Calculated properties

DD-r2SCAN predicts that N on O's site next to Si on Hf's site in monoclinic HfO2 [P21/c] (in its lowest form at each charge) (remark: not checked against measurements) has a transition level ε(2+/3+) measured from the VBM of 2.42 eV, a pressure coefficient of the (+3/+2) charge transition level with respect to the valence band edge of 29 meV/GPa and a pressure derivative of the (+3/+2) level depth below the conduction-band minimum of -22 meV/GPa.
DD-r2SCAN gives interstitial Ti in diamond cubic Si [Fd-3m] (net spin 3 μB at charge +1 and 2 μB at charge 0) (remark: this level is far from its measurements) a transition level ε(0/+) measured from the VBM of 1.01 eV and a transition level ε(0/+) measured down from the CBM of 0.14 eV. Experimentally, Si (Fd-3m) has a defect level above the valence band of 0.89 eV (for Ti, donor (0/+), interstitial) and a defect level below the conduction band of 0.28 eV (for Ti, single donor, interstitial).
rev-vdW-DF2 gives Sn_Mo defect in a free-standing 2H-MoS2 monolayer (remark: such values missed their lab check) a transition level ε(0/+) measured from the VBM of 0.08 eV, a transition level ε(0/+) measured down from the CBM of 1.64 eV, a vacuum-aligned ε(+1/0) of -6.08 eV, a transition level ε(-/0) measured from the VBM of 0.95 eV, a transition level ε(-/0) measured down from the CBM of 0.78 eV and a vacuum-aligned ε(0/-1) of -5.21 eV.
HSE06 gives an Al(C) center in 3C-silicon carbide [F-43m, cubic] (remark: a charge may not be stable; an unsure finite-size correction; not checked against measurements) a transition level ε(4+/5+) measured from the VBM of 0.08 eV and a transition level ε(4+/5+) measured down from the CBM of 2.15 eV.
HISS gives a N(i) center in IGZO [P2/m, monoclinic] (ordered-cation model, N↑ − N↓ equivalent to 1 μB at q = +2 and 2 μB at q = +1, q = +2 not in its lowest-energy configuration but a metastable one) (remark: one charge is never the lowest (negative U); this method missed its lab check) a transition level ε(+/2+) measured from the VBM of 1.09 eV and a transition level ε(+/2+) measured down from the CBM of 2.95 eV.
r2SCAN gives a S(O) center in monoclinic zirconium oxide (3-coordinate O site, mean O–Zr bond length 2.09 Å, spin-only moments 0 μB (charge +2) and 1 μB (charge +1)) (remark: it has rearranged away from the named sites; one charge is never the lowest (negative U); this method missed its lab check) a transition level ε(+/2+) measured from the VBM of 1.78 eV and a transition level ε(+/2+) measured down from the CBM of 2.38 eV.
DD-r2SCAN predicts that a nearest-neighbor As(Si)–H(i) pair in quartz (silicon dioxide) [P3_221, trigonal] (N↑ − N↓ equivalent to 1 μB at q = +1 and 0 μB at q = 0, higher-lying local minimum at q = +1) (remark: it has rearranged away from the named sites; one charge is never the lowest (negative U)) has a transition level ε(0/+) measured from the VBM of 3.24 eV and a transition level ε(0/+) measured down from the CBM of 7.34 eV.
r2SCAN+rVV10+SOC gives P_Se point defect in unsupported puckered 2D GeSe (remark: such values missed their lab check) a transition level ε(-/0) measured from the VBM of 0.52 eV, a transition level ε(-/0) measured down from the CBM of 1.04 eV and a vacuum-aligned ε(0/-1) of -4.45 eV.
G0W0 from r2SCAN + r2SCAN relaxation energies gives P on Si's site in beta-Si3N4 [P63/m] (remark: the host's gap may be too narrow; not converged with the cell's size; not checked against measurements) a transition level ε(-/+) measured from the VBM of 4.36 eV.
HSE06 gives a Ca(Ga) center in monoclinic gallia (ground-state configuration in each charge state) (remark: not checked against measurements) a transition level ε(-/0) measured from the VBM of 0.77 eV, a pressure coefficient of the (0/-1) charge transition level with respect to the valence band edge of -4 meV/GPa and a pressure derivative of the (0/-1) level depth below the conduction-band minimum of 50 meV/GPa.
HSE06 predicts that Zn_W defect in a free-standing 2H-WSe2 monolayer (remark: such values missed their lab check) has a transition level ε(2-/-) measured from the VBM of 2.12 eV, a transition level ε(2-/-) measured down from the CBM of -0.04 eV and a vacuum-aligned ε(-1/-2) of -3.36 eV.